Co4Mn3Si (I4/mmm, #139), j: 0.88, double counting: fixed, bands: r2scan, kelvin: 600
functional: r2SCAN+DMFT at 600 K with J = 0.88 eV and a fixed double counting
relative change in ρ at one-tenth of the assumed scattering rate: 9 %
DMFT power factor in the paramagnetic state at 600 K: 1.1 μW/(cm K²)
κel (DMFT, PM phase, T = 600 K): 8.9 W/(m·K)

B3 beryllium telluride
functional: PBEsol, with the gap widened to HSE06's
high-frequency dielectric constant with the band gap corrected to the HSE06 value: 6.7
static dielectric constant ε0 with a scissor correction to the HSE06 gap: 7.9